First-principles data

1. Ti6CN5 (No. 12), (100) slab, 13.6 Å thick: GGA-PBE average nearest-neighbor distance ⟨dNN⟩ 2.075 angstrom, vertical distance between the film's topmost and bottommost nuclei 11.97 angstrom, shortest interatomic distance 1.994 angstrom